| compound | case | functional | remark | quadrupole coupling C_Q of ⁶⁷Zn [MHz] | field-gradient asymmetry η |
|---|---|---|---|---|---|
| InGaZnO4 in the amorphous state | Zn atom (bonded to 4 O; 2.64 Å from the defect) at an O vacancy (charge +2; the missing O was bonded to 1 Ga and 2 Zn; nearest metals Zn at 2.6 Å, Zn at 2.8 Å, Zn at 2.9 Å, Ga at 2.9 Å and Ga at 3.5 Å) | r2SCAN meta-GGA | such values missed their lab check; a learned potential made the glass | 31.2 | 0.41 |